Computed values

Task: estimate the r²SCAN result for orthorhombic LaTiO3 [Pnma].
Answer: average C_abs/V of a small sphere in water (λ = 400–700 nm) 7.0 μm² per μm³